First-principles data

crystal & symmetry & system & theory & remark & result \\
\hline
PdGeSeS2 & C2/m & Se vacancy & r2SCAN+rVV10 with HSE06 band edges & further charges may be stable & PL band width W(300 K) for hole capture by the -1 state 0.29 eV \\
Ga$_{3}$AlO$_{6}$ & R$\bar{3}$ & Ga monovacancy, 6c (0, 0, 0.32) & hybrid DFT (HSE06) & - & emission FWHM at 300 K for electron capture in charge state -2 0.78 eV \\
2H-CuScO2 & P63/mmc & Sc vacancy & r2SCAN with HSE06 band edges & further charges may be stable & emission FWHM at 300 K for electron capture in charge state -2 0.48 eV \\
α-GaPO$_{4}$ & - & Ga-site Zn & r2SCAN with HSE06 band edges & further charges may be stable & emission FWHM at 300 K for electron capture in charge state 0 0.85 eV \\
rutile SnO$_{2}$ & - & Cu at an interstitial site & r2SCAN with HSE06 band edges & - & PL band width W(300 K) for hole capture by the +1 state 0.59 eV \\
K2AgSbS4 & Pnn2 & Sm on Ag's site, site 2a at 0 0 0.51 & r2SCAN+rVV10 with HSE06 band edges & further charges may be stable & emission FWHM at 300 K for electron capture in charge state +1 0.46 eV \\
ErMoO$_{4}$Cl & C2/m & Mo on the Er site & r2SCAN with HSE06 band edges & - & emission FWHM at 300 K for electron capture in charge state +1 0.54 eV \\
In$_{6}$WO$_{12}$ & R$\bar{3}$ & In-site Cr & DD-RSH-CAM & - & emission FWHM at 300 K for electron capture in charge state +1 0.93 eV \\
β-V$_{2}$O$_{5}$ & - & O monovacancy, Wyckoff 2e, x = 0.68, y = 0.25, z = 0.0 & r2SCAN+rVV10 with HSE06 band edges & further charges may be stable & PL band width W(300 K) for hole capture by the +1 state 0.59 eV \\
MgTeO4 & P2/c & Sb on Te's site & r2SCAN with HSE06 band edges & further charges may be stable & emission FWHM at 300 K for electron capture in charge state 0 0.66 eV \\
MgZnSe$_{2}$ & R3m & Mg-site Fe & r2SCAN+rVV10 with HSE06 band edges & - & emission FWHM at 300 K for electron capture in charge state +1 0.28 eV \\
Sr$_{2}$GaAlSe$_{5}$ & Cmc2$_{1}$ & Ga on the Al site & r2SCAN+rVV10 with HSE06 band edges & - & PL band width W(300 K) for hole capture by the -1 state 0.39 eV \\